{"compound": "(100)-oriented SnK2Br4 surface", "space_group": "C2/m", "system": "12.4 Å film", "method": "r²SCAN", "electron affinity [eV]": 3.33}
{"compound": "ordered HfS1.5Se0.5", "space_group": "Pm", "system": "sheet, 1 layer", "method": "r²SCAN+D3(BJ)", "hole conductivity effective mass (directional harmonic mean) [m0]": 0.247}
{"compound": "Sn7HfB4N4", "space_group": "Cm", "method": "r²SCAN", "remark": "doubtful: it includes the strain energy of another functional's geometry", "heat of formation [eV/atom]": 0.22}
{"compound": "Cr2YO6", "space_group": "P-31m", "system": "Mn on the Cr site (Mn_Cr), 1 in 6", "method": "vdW-DF", "remark": "doubtful: it includes the strain energy of another functional's geometry", "substitutional energy [eV]": 0.58}
{"compound": "In3Ir2Sc3", "space_group": "P-62m", "method": "PET-OMAD-S (machine-learned potential)", "bulk modulus B0 [GPa]": 108}
{"compound": "PdPtZr2", "space_group": "Pmn2_1", "method": "SevenNet-l3i5 (machine-learned potential)", "bulk modulus B0 [GPa]": 141}
{"compound": "Sn2AuPdLa", "space_group": "P2_1/m", "method": "PBEsol", "bulk modulus B0 [GPa]": 99}
{"compound": "D024 Pt3Ti", "system": "Si on the Pt site (Si_Pt) (site 2 of 2), 1 in 24", "method": "MACE-MPA-0 (machine-learned potential)", "substitutional energy [eV]": 0.36}
{"compound": "InSbS4", "space_group": "P2/m", "system": "sheet, 2 layers", "method": "HSE06", "VBM depth below vacuum [eV]": 6.97}
{"compound": "NiZrP2", "space_group": "P4/nmm", "method": "LDA", "mean density of states in a window of roughly ±0.4 eV centred on EF [states/eV per atom]": 0.506}
{"compound": "RbGeBr2I", "space_group": "P21/m", "system": "neutral Rb vacancy, 30-atom cell", "method": "DD-r²SCANH", "calculated largest gap near EF [eV]": 2.095, "calculated highest occupied to lowest unoccupied eigenvalue gap [eV]": 1.997, "total spin moment ms of the cell [μ_B]": 1, "max. atomic spin moment ms [μ_B]": 0.172}
{"compound": "WH", "space_group": "P-3m1", "system": "Mo substituting for W, 1 in 18", "method": "r²SCAN+SOC", "mean density of states in a window of roughly ±0.4 eV centred on EF [states/eV per atom]": 0.343}
{"compound": "LaAu", "space_group": "Pnma", "method": "PBEsol", "mean density of states in a window of roughly ±0.4 eV centred on EF [states/eV per atom]": 0.845}
{"compound": "CoCsS2", "space_group": "Immm", "system": "Cl on the S site (Cl_S) (site 1 of 2), 1 in 16", "method": "HSE06", "mean density of states in a window of roughly ±0.4 eV centred on EF [states/eV per atom]": 0.123, "degree of spin polarisation around EF [%]": 47.89, "total spin moment ms of the cell [μ_B]": 29, "max. atomic spin moment ms [μ_B]": 2.750}
{"compound": "RuSb", "space_group": "Pnma", "method": "rev-vdW-DF2", "mean density of states in a window of roughly ±0.4 eV centred on EF [states/eV per atom]": 0.870}
{"compound": "(110)-oriented Zn2AuTi surface", "space_group": "F-43m", "system": "11.0 Å film", "method": "r²SCAN", "E_vac − EF [eV]": 4.50}